First-principles data

Task: estimate the PBE0-D3(BJ) result for gaseous SnMe3(hfac) (hfac: hexafluoroacetylacetonato).
Answer: dipole moment 3.20 D, HOMO energy -7.63 eV, calculated HOMO-LUMO gap 5.23 eV, zero-point energy 459.9 kJ/mol, standard entropy at 298 K 640 J/(mol K) and harmonic wavenumber of the strongest infrared band 1287 cm-1

Q: What does scalar-relativistic r2SCAN give for a single gas-phase pair of neutral Sr and I atoms (most stable electronic state found, plus sign indicates excess positive charge on the I side)?
A: The dipole moment (0.35 Å apart) is -0.85 D, the dipole moment (0.4 Å apart) is 0.77 D, the dipole moment (0.45 Å apart) is -0.05 D, the dipole moment (0.5 Å apart) is -2.87 D, the dipole moment (0.6 Å apart) is -2.77 D and the dipole moment (0.7 Å apart) is -2.51 D.

Task: estimate the ωB97M-V without VV10//ωB97X-D3(BJ) result for gaseous GeCl3(O2CH) (name: trichloro(formato)germane).
Answer: dipole moment 1.44 D

Q: What does ωB97M-V without VV10//ωB97X-D3(BJ) give for gaseous Ru(CO)3(CNMe) (name: tricarbonyl(methyl isocyanide)ruthenium)?
A: The dipole moment is 6.64 D.

Task: estimate the rev-vdW-DF2 result for gaseous Zr(C12H20N)(C7H7) (C12H20N has SMILES CC(C)(C)c1ccc(C(C)(C)C)[n-]1, C7H7 has SMILES C1=CC=C[CH-]C=C1) (from the crystal with space group P21/c, 4 formula units per primitive cell).
Answer: dipole moment 2.27 D, mean Zr-N bond length 2.375 Å and mean Zr-C bond length 2.409 Å

Task: estimate the PBE0-D3(BJ) result for gaseous Ir(EtCp)(cod) (cod: 1,5-cyclooctadiene).
Answer: dipole moment 1.25 D, HOMO energy -5.56 eV, calculated HOMO-LUMO gap 5.35 eV, zero-point energy 851.4 kJ/mol, standard entropy at 298 K 506 J/(mol K) and harmonic wavenumber of the strongest infrared band 3008 cm-1

Q: What does ωB97M-V without VV10//ωB97X-D3(BJ) give for gaseous Sn(SH)3 (name: tris(sulfanyl)tin)?
A: The dipole moment is 2.09 D.

Task: estimate the ωB97M-V without VV10//ωB97X-D3(BJ) result for gaseous SbHBr2 (name: dibromohydridoantimony).
Answer: dipole moment 2.35 D

Q: What does ωB97M-V without VV10//ωB97X-D3(BJ) give for gaseous SiEt2Cl2 (name: dichlorodiethylsilane)?
A: The dipole moment is 2.33 D.

Task: estimate the ωB97M-V without VV10//ωB97X-D3(BJ) result for gaseous FeI2(CO)2 (name: dicarbonyldiiodoiron) (remark: a ground state's spin is unsure).
Answer: dipole moment 3.72 D

Task: estimate the ωB97M-V without VV10//ωB97X-D3(BJ) result for gaseous GaF2Br (name: bromodifluorogallium).
Answer: dipole moment 1.54 D

Q: What does PBE0-D3(BJ) give for gaseous [La(SiMe3)3]2?
A: The dipole moment is 0.42 D, the HOMO energy is -4.83 eV, the calculated HOMO-LUMO gap is 3.32 eV, the zero-point energy is 1740.7 kJ/mol, the standard entropy at 298 K is 1231 J/(mol K) and the harmonic wavenumber of the strongest infrared band is 844 cm-1.

Task: estimate the scalar-relativistic r2SCAN result for a single gas-phase pair of neutral He and Hf atoms (most stable electronic state found, plus sign indicates excess positive charge on the Hf side).
Answer: dipole moment (0.1 Å apart) -0.28 D, dipole moment (0.125 Å apart) -0.27 D, dipole moment (0.15 Å apart) -0.27 D, dipole moment (0.2 Å apart) -0.26 D, dipole moment (0.25 Å apart) 0.31 D and dipole moment (0.3 Å apart) 0.39 D

Task: estimate the scalar-relativistic r2SCAN result for a single gas-phase pair of neutral Y and In atoms (most stable electronic state found, plus sign indicates excess positive charge on the In side).
Answer: dipole moment (0.3 Å apart) -1.30 D, dipole moment (0.35 Å apart) -2.61 D, dipole moment (0.4 Å apart) -1.88 D, dipole moment (0.45 Å apart) -0.85 D, dipole moment (0.5 Å apart) -2.47 D and dipole moment (0.6 Å apart) -4.49 D

Task: estimate the scalar-relativistic r2SCAN result for a single gas-phase pair of neutral Al and Ge atoms (most stable electronic state found, plus sign indicates excess positive charge on the Ge side).
Answer: dipole moment (0.2 Å apart) -0.13 D, dipole moment (0.25 Å apart) -0.55 D, dipole moment (0.3 Å apart) 0.27 D, dipole moment (0.35 Å apart) 0.59 D, dipole moment (0.4 Å apart) 0.34 D and dipole moment (0.45 Å apart) 0.59 D

Q: What does rev-vdW-DF2 give for gaseous Ti(C4H9O)(C6H6NO)2(OiPr) (C4H9O has SMILES CC(C)C[O-], C6H6NO has SMILES [O-]Cc1ccccn1) (from the crystal with space group P21/c, 4 formula units per primitive cell)?
A: The dipole moment is 7.46 D, the mean Ti-O bond length is 1.886 Å and the mean Ti-N bond length is 2.274 Å.